amorphous SnO2, one Ne atom, at one cell's bottleneck, in a ring of 6 Sn and 6 O atoms, centred 1.53 Å from the nearest atom of the undisturbed glass, closest contact Ne to O 2.14 Å, at the transition state by r2SCAN+rVV10 (remark: a learned potential made the glass; bonds of the glass change) => net charge on the Ne atom by Bader partitioning -0.05 e, greatest distance moved by any atom of the glass 0.85 Å, host strain energy 1.37 eV
amorphous GeSe2, one Ne atom, at one cell's bottleneck, in a ring of 10 Ge and 10 Se atoms, centred 2.5 Å from the nearest atom of the undisturbed glass, closest contact Ne to Se 2.78 Å, at the transition state by r2SCAN+rVV10 (remark: a learned potential made the glass) => net charge on the Ne atom by Bader partitioning -0.04 e, greatest distance moved by any atom of the glass 0.37 Å, host strain energy 0.12 eV